Computed values

At the HISS level, interstitial H near the a-Al2O3/a-InGaZn4O7 interface (3.9 Å from interface 1 in a-Al2O3, bonded to 1 O for q = +1 and to 2 Al for q = -1) (remark: one site in one model; one charge is only metastable; the same calculation in HSE06 missed its lab check) shows an Et − Ev (+1/0), a-InGaZn4O7 of 6.31 eV and an Et − Ev (+1/-1), a-InGaZn4O7 of 4.29 eV.